Computed values

Formula; Space group; System; Method; Lowest optical phonon at the zone centre (negative if imaginary) [cm⁻¹]
orthorhombic Sc2ZnAl3 intermetallic; Pmm2; -; MACE-MPA-0 (machine-learned potential); 94.30
tetragonal Cs2F5MoO; I4mm; -2.4% (001) biaxial strain; r²SCAN; 59.65